DFT results

Crystal; System; Theory; Remark; Result
V_As near the Al0.25Ga0.75As/GaAs(001) interface, with the Al0.25Ga0.75As pseudomorphic; 5.0 Å into Al0.25Ga0.75As from interface 1, local environment 1 Al + 3 Ga; HSE; one site in one model; "net spin polarization N↑ − N↓ in charge state -1 0.00 Bohr magnetons; shortest Al-Ga distance across the vacancy in charge state -1 2.81 Å"
near-interfacial V_Si center in a Si4O5N2-on-Si(001) stack; Si side of interface 1, 2.1 Å in, site bound to 4 Si; HSE; one site in one model; "net spin polarization N↑ − N↓ in charge state +2 0.00 Bohr magnetons; shortest Si···Si separation across the vacancy, charge state +2 2.52 Å"
N substituting for O near the interface of SiO2 on Si3N4; a-SiO2 side, 5.2 Å from interface 2, site with 2 Si nearest neighbors; HSE; one site in one model; "net spin polarization N↑ − N↓ in charge state 0 1 Bohr magnetons; shortest bond length of the N atom, to Si, charge state 0 1.697 Å; IAO partial charge on N (charge state 0) -0.81 e; maximum Hirshfeld spin moment on a single atom (N), charge state 0 0.75 Bohr magnetons"
Ta substituting for Se in free-standing monolayer 2H-WSe2; -; HSE; such sites, shapes and spins missed their lab check; "net spin polarization N_↑ − N_↓ in the -1 charge state 0.0 Bohr magnetons; Ta–W bond length to the nearest neighbor (q = -1) 2.50 Å; Bader partial charge on the Ta atom, cell charge -1 0.86 e"
one Br atom on suspended 1H-WS2 monolayer with a closest-spaced top–bottom pair of S vacancies; at the maximum of the minimum-energy path through the sheet; r²SCAN+rVV10; "bonds of the sheet break open; new bonds form within the sheet; an electronic state is unsure"; net magnetic moment 1 Bohr magnetons
near-interface O vacancy complexed with 2 H atoms for SiO2 on the polar faces of GaN; a-SiO2/GaN(0001) Ga-face, interface 1, 0.7 Å into the a-SiO2; HSE; "one site in one model; the passivant doesn't stay bonded at the defect"; "net spin polarization N↑ − N↓ in charge state +3 1 Bohr magnetons; maximum Hirshfeld spin moment on a single atom (Ga), charge state +3 0.50 Bohr magnetons"
an extra Ga atom in silicon-rich hydrogenated amorphous silicon nitride (SiN:H) with 13% H; charge 0, mean over cells' lowest sites; r²SCAN; the glass is a bond-switching model; total spin magnetic moment 1 Bohr magnetons
O interstitial near the interface of SiO2 on both c-plane faces of 4H-SiC (model no. 3); 0.3 Å into the 4H-SiC from interface 1, the Si face, (0001), of 4H-SiC against SiO2, bonded to 2 Si at charge 0, bonded to 2 Si at charge -2; HSE; "one site in one model; its depth differs with its charge"; "net spin polarization N↑ − N↓ in charge state -1 1 Bohr magnetons; shortest bond length of the O atom, to Si, charge state -1 1.571 Å; IAO partial charge on O (charge state -1) -0.91 e; maximum Hirshfeld spin moment on a single atom (O), charge state -1 0.85 Bohr magnetons"